Simulation summary

[r2SCAN meta-GGA] SrAgPoF (P4/nmm, No. 129): Sr-site Vzz = 3.74 ×10²¹ V/m², electric field gradient asymmetry η at the strontium nucleus = 0.00, magnitude of CQ(Sr) = 27.6 MHz, highest pure quadrupole resonance frequency of strontium = 4.60 MHz, Ag-site Vzz = -1.87 ×10²¹ V/m², electric field gradient asymmetry η at the silver nucleus = 0.00